Calculated properties

| Compound | Functional | Remark | Result |
|---|---|---|---|
| ReO3-type scandium fluoride (100) with a face-centered cubic aluminum(100) overlayer | r2SCAN+rVV10 | this method failed a lab check: work of separation | separation work 0.616 J/m² |
| triclinic In4Sn3O12(100) with a B2 NdHg(110) overlayer | r2SCAN+rVV10 | this method failed a lab check: work of separation | separation work 2.85 J/m² |
| cubic titanium nickel tin (110) with a monoclinic lead sesquioxide (10-1) overlayer | r2SCAN+rVV10 | - | separation work 3.98 J/m²; minimum distance across the interface d_min 1.80 Å; interfacial dipole 0.192 eV |
| orthorhombic scandium monosilicide (001) with a cubic vanadium nitride (100) overlayer | r2SCAN+rVV10 | - | separation work 1.57 J/m²; minimum distance across the interface d_min 1.90 Å; CPD -0.0358 eV |
| monoclinic tantalum pentoxide (100) with a hexagonal BaAgSb(0001) overlayer | r2SCAN+rVV10 | - | separation work 0.641 J/m²; minimum distance across the interface d_min 2.72 Å; interfacial dipole -2.89 eV |
| orthorhombic Pd3S(110) with a cubic TiIr3(110) overlayer, lattice match 3 | r2SCAN+rVV10 | - | separation work 3.99 J/m²; minimum distance across the interface d_min 2.39 Å; CPD -0.828 eV |
| tetragonal Nb5Se4(100) with a face-centered cubic aluminum(100) overlayer, lattice match 4 | r2SCAN+rVV10 | - | separation work 0.863 J/m²; minimum distance across the interface d_min 2.60 Å; CPD 0.266 eV |
| cubic cesium bromide (110) with a cubic magnesium stannide (111) overlayer | r2SCAN+rVV10 | - | separation work 0.419 J/m²; minimum distance across the interface d_min 2.67 Å; interfacial dipole 1.41 eV |